DFT results

gas-phase DEA reaction CH3CF3 + e⁻ → CH3CF2⁻ + F, parent molecule: 1,1,1-trifluoroethane by CCSD(T)//ωB97X-D3(BJ) (remark: not checked against measurements) -> thermochemical threshold energy at 0 K 4.72 eV
CH3NHCCH2(a) → CH2CNHCH2(a) + H(a) on the Ni(111) facet by harmonic transition-state theory on r2SCAN+rVV10//rev-vdW-DF2 (remark: the same calculation in rev-vdW-DF2 missed its lab check on barriers) -> log10 of the forward rate constant in s⁻¹ (200 °C) 5.3, log10 of the forward rate constant in s⁻¹ (300 °C) 6.6, log10 of the forward rate constant in s⁻¹ (400 °C) 7.5, log10 of the backward rate constant in s⁻¹ (300 °C, per site at unit coverages) 6.3
wurtzite AlN doped with Zr (6.25% of cation sites), charge-compensated by cation vacancies (2.08% of cation sites), single-domain (0001) epitaxial film, -2% biaxial strain, alloy modeled by one Al44Zr3N48 SQS by DFT (PBEsol) (remark: not checked against measurements) -> elastic constant C11 370 GPa, elastic constant C12 163 GPa, elastic constant C13 116 GPa, elastic constant C33 321 GPa, elastic constant C44 94 GPa
polar orthorhombic (Pca21) ZrO2 with Si on 6.25% of the cation sites, (001) film, in-plane biaxial strain -3%, a single quasi-random Zr30Si2O64 configuration by r2SCAN+rVV10 -> mean Bader charge of Si 3.29 e, mean Bader charge of Zr 2.68 e, mean Bader charge of O -1.36 e
hydroxylated (0001) slab of hexagonal La2O3 bearing 10.0 OH per square nanometer of surface, reaction O-H* + ZrCp(NMe2)3 → O-Zr(C5H5)(NMe2)2* + HNMe2 (first ligand exchange), cell cross-section 1.20 nm² parallel to the surface by rev-vdW-DF2//r2SCAN+rVV10 (remark: r2SCAN+rVV10 missed its lab check on barriers) -> activation barrier (from the adsorbed state) 0.28 eV, transition-state energy (relative to the separated reactants) -0.84 eV, reverse barrier (from the adsorbed products) 0.73 eV, overall barrier (largest rise from any state to a later one, desorption included) 0.44 eV
wurtzite aluminum nitride [#186], V_N center, total magnetic moment 1 μB for q = 0 and 0 μB for q = -1 by HISS (remark: the spin is unsure) -> mass-weighted displacement ΔQ between the charge states (0/-1) 1.49 amu^½ Å, largest displacement of an atom between the charge states (0/-1) 0.11 Å
bare (110) face of molybdenum, reaction MoCl5 → MoCl4* + Cl* at a full inhibitor layer of imidazole (bound by imidazole → C3H3N2* + ½ H2; 5.9 per nm²), cell footprint 1.54 nm² by rev-vdW-DF2//r2SCAN+rVV10 (remark: not checked against measurements; the adsorbed precursor is ionized, so this holds only at about one per cell) -> activation barrier (from the adsorbed state) 1.73 eV
the aqueous cleavage of the Y-O bond of YCl2(H2O)-OY(OH)2(H2O) (a cluster model of Y2O3) by HCl, 3 further explicit waters, etchant at 1 mol/L, its parts already together, a path on which the metal first binds the new group by ωB97M-V/C-PCM//B3LYP-D4 (remark: this method missed its lab check; the metal has fewer neighbors than in many solids, so may react far more easily than its film; the metal may hold too few waters; ωB97M-V's barriers on metals are below measured ones; forms with a further bridge, which can be much lower, were left out) -> Gibbs energy barrier at 25 °C (largest rise from the reactants or any minimum reached first) 110.0 kJ/mol, log10 of the Eyring rate per bond in s⁻¹ (25 °C, 1 mol/L of preassociated etchant) -6.5
wurtzite AlN with 8.33% Gd on the cation sublattice, (0001)-oriented film at -2% epitaxial strain, biaxial, one Al44Gd4N48 special quasirandom structure, uniform switching through the hexagonal layered (h-BN-type) phase by r2SCAN+rVV10 -> spontaneous polarization (half the charge switched along c) 137.3 μC/cm², mean travel of the anions relative to the cations 1.249 Å, effective charge of an anion over its travel -2.92 e
NH2_ads → NH_ads + H_ads on silicon-terminated NbSi2(10-12) by rev-vdW-DF2 (remark: not checked against measurements; the surface itself rearranges) -> reaction energy (each species adsorbed separately) -0.20 eV
L12 scandium trialuminide, Mo_Al center by DFT (PBEsol) (remark: not checked against measurements) -> relaxation volume 2.1 Å³, slope of the formation energy with tensile biaxial strain in the (001) plane (minimum over orientations) -39 meV/%, slope of the formation energy with tensile biaxial strain in the (001) plane (maximum over orientations) 21 meV/%, slope of the formation energy with tensile strain under uniaxial stress along [100] (minimum over orientations) -41 meV/%, slope of the formation energy with tensile strain under uniaxial stress along [100] (maximum over orientations) 9 meV/%
amorphous In-Ga-Zn-O (In:Ga:Zn = 3:1:2), Ga atom (bonded to 4 O at 1.81 to 1.88 Å) (the higher in coupling of 2 such), quenched, defect-free, sample ID 7 by HSE06 on r2SCAN geometries (remark: such values missed their lab check; a learned potential made the glass) -> quadrupole coupling C_Q of ⁷¹Ga 13.9 MHz